crystal  symmetry  theory  remark  calculated energy gap [eV]
monoclinic B2Co4Ni3Tm3  C2/m  DFT-PBE  4f levels left out  0.0